Computed values

Calculations on Al$_5$Ni$_2$Hf [I4/mmm, #139] with SG4 yield a N(E) within ~0.2 eV of E$_F$ of 0.305 states/eV per atom.

With LDA, we obtain for NbSc$_2$B$_6$ [P6/mmm, #191] (under +3.6% shear between [11-20] and [1-100]) a N(E) within ~0.2 eV of E$_F$ of 0.190 states/eV per atom.

Calculations on PdIr$_2$CoY$_2$ [C2/m, #12] with LDA (remark: not the ground state) yield a N(E) within ~0.2 eV of E$_F$ of 1.005 states/eV per atom, a spin polarization near E$_F$ of -19.38 % and a maximum local spin moment of 1.165 μ_B.

With LDA, we obtain for Fe$_2$ReSi$_3$ [Cmmm, #65] (at the lattice parameters of MnFe$_2$Si$_3$) a N(E) within ~0.2 eV of E$_F$ of 0.945 states/eV per atom and a maximum local spin moment of 0.000 μ_B.

Calculations on nickel trialuminide [Pmmm, #47] with HSE06 yield a N(E) within ~0.2 eV of E$_F$ of 0.303 states/eV per atom and an average Fermi velocity of 9.802 10⁵ m/s.

Calculations on Fe3Pt [P4/mmm] with MVS yield a N(E) within ~0.2 eV of E$_F$ of 0.595 states/eV per atom, an average Fermi velocity of 3.848 10⁵ m/s, a spin polarization near E$_F$ of -56.81 % and a maximum local spin moment of 3.099 μ_B. Experiment gives Fe3Pt (Cu3Au type, Pm-3m) an ordered moment of 2.7 μB (for Fe, 4.2 K, atomically ordered).

Calculations on Cd$_5$TaSc$_4$ [P4/mmm, #123] with M06-SX yield a N(E) within ~0.2 eV of E$_F$ of 0.389 states/eV per atom.

Calculations on TcKBr$_6$ [R-3, #148] with OFR2 (remark: doubtful: a missing or small moment may come from starting with too little spin, or none) yield a N(E) within ~0.2 eV of E$_F$ of 1.393 states/eV per atom.

With LDA, we obtain for La2Ni2In [P4/mbm] (+2.4% biaxial strain in the (100) plane) a N(E) within ~0.2 eV of E$_F$ of 0.695 states/eV per atom, a strain energy E$_s$ of 6.644 meV per atom and a mean biaxial stress (tension positive) of 2.034 GPa.

Calculations on CuAl2-type dimolybdenum boride (biaxial ε$_∥$ = +3%, (100) plane) with r2SCAN yield a N(E) within ~0.2 eV of E$_F$ of 0.617 states/eV per atom, a strain energy E$_s$ of 34.83 meV per atom and a mean biaxial stress (tension positive) of 14.90 GPa.

With r²SCAN+SOC, we obtain for AlPt$_2$Hf [Fm-3m, #225] a N(E) within ~0.2 eV of E$_F$ of 0.502 states/eV per atom and an average Fermi velocity of 6.504 10⁵ m/s.

With HISS, we obtain for Ag$_2$Mn$_3$Rh [Pm, #6] a N(E) within ~0.2 eV of E$_F$ of 0.346 states/eV per atom, a spin polarization near E$_F$ of -15.40 % and a maximum local spin moment of 4.507 μ_B.

With PBEsol, we obtain for L12 Rh$_3$V (biaxial ε$_∥$ = +1.6%, (111) plane) a N(E) within ~0.2 eV of E$_F$ of 0.614 states/eV per atom, an average Fermi velocity of 4.739 10⁵ m/s, a strain energy E$_s$ of 12.84 meV per atom and a mean biaxial stress (tension positive) of 9.452 GPa.

With r2SCAN, we obtain for Al$_4$CuPd$_2$ [R-3m, #166] a N(E) within ~0.2 eV of E$_F$ of 0.289 states/eV per atom.

With PBEsol, we obtain for IrCo$_2$TiSi$_5$ [P3m1, #156] (+1% (0001) biaxial strain, out-of-plane dimension fixed) a N(E) within ~0.2 eV of E$_F$ of 0.542 states/eV per atom, a strain energy E$_s$ of 3.066 meV per atom and a mean biaxial stress (tension positive) of 3.839 GPa.

With vdW-DF-C09, we obtain for CoFe$_3$Mn [I4mm, #107] (at the lattice parameters of MnFe$_3$Pt) a N(E) within ~0.2 eV of E$_F$ of 0.861 states/eV per atom, a spin polarization near E$_F$ of 53.64 % and a maximum local spin moment of 2.692 μ_B.

Calculations on WRb$_2$ClI$_2$Br$_3$ [Fmm2, #42] (+1% [100] uniaxial strain, lateral dimensions fixed) with r2SCAN yield a N(E) within ~0.2 eV of E$_F$ of 1.182 states/eV per atom.

With HSE06, we obtain for Ag$_5$Y$_2$Si$_2$ [P4/mmm, #123] a N(E) within ~0.2 eV of E$_F$ of 0.417 states/eV per atom.

Calculations on Ni8Zn [I4/mmm] (+2% uniaxial strain along [110]) with r2SCAN yield a N(E) within ~0.2 eV of E$_F$ of 1.143 states/eV per atom, a spin polarization near E$_F$ of -70.27 % and a maximum local spin moment of 0.620 μ_B.

With PBEsol, we obtain for Ir$_2$Mg$_4$YSr [Amm2, #38] a N(E) within ~0.2 eV of E$_F$ of 0.554 states/eV per atom.

With LDA, we obtain for Pt$_2$Mo [Immm, #71] a N(E) within ~0.2 eV of E$_F$ of 0.609 states/eV per atom and an average Fermi velocity of 5.375 10⁵ m/s.

Calculations on monoclinic niobium ditelluride with optB88-vdW yield a N(E) within ~0.2 eV of E$_F$ of 0.423 states/eV per atom.

Calculations on Al$_5$AgW$_2$Nb [C2, #5] (biaxial ε$_∥$ = -0.5%, (100) plane) with WC yield a N(E) within ~0.2 eV of E$_F$ of 0.549 states/eV per atom.

Calculations on NiRhPdGa [F-43m] (-2% biaxial strain in the (001) plane) with TM yield a N(E) within ~0.2 eV of E$_F$ of 0.975 states/eV per atom, an average Fermi velocity of 1.891 10⁵ m/s, a spin polarization near E$_F$ of -72.86 % and a maximum local spin moment of 0.707 μ_B.